First-principles data

Calculations on L11 PtCu (space group R-3m) (+4.5% uniaxial strain along [0001]) with DFT-LDA yield a mean Fermi velocity of 8.378 10⁵ m/s, a Drude plasma energy (mean over directions) of 7.433 eV, a Drude plasma energy (in the basal plane) of 8.130 eV, a Drude plasma energy (along c) of 5.793 eV, a resistivity times mean free path, ρλ (mean over directions) of 7.791 10⁻¹⁶ Ω m² and a resistivity times mean free path, ρλ (in the basal plane) of 6.752 10⁻¹⁶ Ω m².

Calculations on hcp La (ε_biax = -1.5% in the (10-10) plane) with GGA-PBE (remark: doubtful) yield a mean Fermi velocity of 2.914 10⁵ m/s.

With r²SCAN, we obtain for AgMo3 (space group P4/mmm) a mean Fermi velocity of 3.565 10⁵ m/s, a shear modulus (Hill average) of 68.22 GPa, a Young's modulus (Hill average) of 182.1 GPa, an elastic constant C11 of 229.2 GPa, an elastic constant C12 of 161.1 GPa and an elastic constant C13 of 156.1 GPa.

With GGA-PBEsol, we obtain for CsCl-type LiAg (space group Pm-3m) (remark: doubtful) a mean Fermi velocity of 9.963 10⁵ m/s.